{"compound": "spinel trisilicon tetranitride", "method": "LAK", "relative energy vs. the P63/m polymorph [meV per atom]": 240.1}